{"formula": "substitutionally doped 2H-MoTe2 (P63/mmc, As on Te, site fraction 6.25%, N_As = 1.6×10²¹ cm⁻³)", "case": "bulk layered structure, periodically repeated neutral impurities, r2SCAN+rVV10 lattice of the pure host, spin-orbit coupling not included", "xc": "r2SCAN on r2SCAN+rVV10 geometries", "remark": "not checked against measurements; its carriers are neither clearly free nor bound; the valence band edge is ill-defined", "calculated ⟨E⟩ − Ev of the impurity band in the bandgap [eV]": 0.05, "calculated in-gap impurity band minimum (energy above the VBM) [eV]": -0.25, "calculated upper edge of the in-gap impurity band relative to the VBM [eV]": 0.43, "degree of filling of the impurity band in the forbidden gap [%]": 50, "As character of the in-gap impurity band [%]": 9, "percentage of the dopant-induced band in the gap residing on the atoms next to arsenic [%]": 48}